crystal  symmetry  functional  result
tetragonal La-Pt-Cu-Ga compound LaPt₂CuGa  I4̄m2  r2SCAN  mean Bader charge (La) 1.70 e; mean Bader charge (Pt) -1.19 e; mean Bader charge (Cu) 0.15 e; mean Bader charge (Ga) 0.54 e
tetragonal barium magnesium copper arsenide Ba₂MgCu₃As₄  P4̄m2  r2SCAN  mean Bader charge (Ba) 1.29 e; mean Bader charge (Mg) 1.59 e; mean Bader charge (Cu) 0.07 e; mean Bader charge (As) -1.09 e
trigonal Mn₂AsO₆  P321  r2SCAN+U  mean Bader charge (Mn) 1.98 e; mean Bader charge (As) 2.90 e; mean Bader charge (O) -1.14 e
Hf2TiNiPd3As4  Pm  r2SCAN  mean Bader charge (Hf) 1.75 e; mean Bader charge (Ti) 1.45 e; mean Bader charge (Ni) -0.12 e; mean Bader charge (Pd) -0.53 e; mean Bader charge (As) -0.81 e
hexagonal Ta₂GeB  P6₃/mmc  r2SCAN  mean Bader charge (Ta) 1.34 e; mean Bader charge (Ge) -0.93 e; mean Bader charge (B) -1.75 e
triclinic C₁₅H₁₂N₂O₄  P1̄  r2SCAN+rVV10  mean Bader charge (C) 0.20 e; mean Bader charge (H) 0.11 e; mean Bader charge (O) -0.85 e; mean Bader charge (N) -0.45 e
Ba8Ag2Au3  Cmmm  r2SCAN  mean Bader charge (Ba) 1.03 e; mean Bader charge (Ag) -1.60 e; mean Bader charge (Au) -1.69 e
tetragonal zirconium vanadium germanide ZrVGe  I4/mmm  r2SCAN  mean Bader charge (Zr) 1.35 e; mean Bader charge (V) 0.48 e; mean Bader charge (Ge) -1.82 e
orthorhombic Zr-Pt-Zn compound ZrPtZn  Pnma  r2SCAN  mean Bader charge (Zr) 1.72 e; mean Bader charge (Pt) -1.84 e; mean Bader charge (Zn) 0.12 e
monoclinic Mg-Bi compound MgBi₂  C2/m  r2SCAN+rVV10  mean Bader charge (Mg) 1.47 e; mean Bader charge (Bi) -0.73 e
NaAg2IrCl8  P2/m  r2SCAN+rVV10  mean Bader charge (Na) 0.88 e; mean Bader charge (Ag) 0.76 e; mean Bader charge (Ir) 1.19 e; mean Bader charge (Cl) -0.45 e
shandite Sn₂Rh₃S₂  R3̄m  r2SCAN  mean Bader charge (Rh) -0.16 e; mean Bader charge (Sn) 0.85 e; mean Bader charge (S) -0.60 e